First-principles data

SevenNet-l3i5+D3(BJ) (machine-learned potential) gives In2SeS [P-6m2] (+2% biaxial strain in the (0001) plane) a strain energy E_s of 6.192 meV atom⁻¹ and a ⟨σ_∥⟩ (tension positive) of 1.712 GPa. GGA-PBEsol gives ordered PbS0.6Se0.4 [R-3m] a volume per atom of 26.7 Å³/atom.